Within GGA-PBEsol, Fe2Co3Ni3 intermetallic [P-4m2] is found to have a lattice constant a of 3.504 Å, a lattice constant c of 6.888 Å, a density of 9.124 g/cm³, a mean distance to the nearest neighbour of 2.449 Å, a shortest distance from Ni to its first shell of neighbours of 2.450 Å and a longest distance from Ni to its first shell of neighbours of 2.477 Å. GaAl2 intermetallic [P-3m1] was studied in GGA-PBE, where its lattice constant a equals 2.892 Å, its lattice constant c equals 7.083 Å, its density equals 4.004 g/cm³, its mean distance to the nearest neighbour equals 2.871 Å, its shortest distance from Ga to its first shell of neighbours equals 2.892 Å and its longest distance from Ga to its first shell of neighbours equals 2.907 Å. Within GGA-PBEsol, Ta3Nb3V2N8 [P3m1] (-0.8% biaxial strain in the (0001) plane) is found to have a lattice constant a of 2.866 Å, a lattice constant c of 22.50 Å, a density of 10.74 g/cm³, a mean distance to the nearest neighbour of 2.158 Å, a shortest distance from N to its first shell of neighbours of 2.095 Å and a longest distance from N to its first shell of neighbours of 2.201 Å. the holmium iron aluminum germanide HoFe2Al2Ge [P6/mmm] was studied in GGA-PBE, where its lattice constant a equals 8.980 Å and its lattice constant c equals 4.067 Å. ordered Ga0.2Al0.8Sb [Imm2] was studied in GGA-PBEsol, where its lattice constant a equals 4.360 Å, its lattice constant b equals 21.77 Å, its lattice constant c equals 6.151 Å, its density equals 4.473 g/cm³, its mean distance to the nearest neighbour equals 2.662 Å and its shortest distance from Ga to its first shell of neighbours equals 2.651 Å. Within GGA-PBE, the yttrium gallium aluminum nitride YGaAl4N6 [Cm] ((001)-plane biaxial strain: +1%) is found to have a lattice constant a of 17.24 Å, a lattice constant b of 3.278 Å, a lattice constant c of 5.139 Å, a density of 4.010 g/cm³, a mean distance to the nearest neighbour of 1.933 Å and a shortest distance from Y to its first shell of neighbours of 2.150 Å. ordered Ga0.8Al0.2P0.4As0.6 [R3m] ((0001)-plane biaxial strain: +1%) was studied in LDA, where its lattice constant a equals 3.953 Å, its lattice constant c equals 47.66 Å, its density equals 4.575 g/cm³, its mean distance to the nearest neighbour equals 2.393 Å, its shortest distance from Ga to its first shell of neighbours equals 2.348 Å and its longest distance from Ga to its first shell of neighbours equals 2.430 Å. Within PBE+D3(BJ), WVS2Se2 [P-6m2] (-1% uniaxial strain along [1-100]) is found to have a lattice constant a of 3.194 Å, a lattice constant c of 12.12 Å, a density of 7.038 g/cm³, a mean distance to the nearest neighbour of 2.435 Å, a shortest distance from S to its first shell of neighbours of 2.352 Å and a longest distance from S to its first shell of neighbours of 2.360 Å.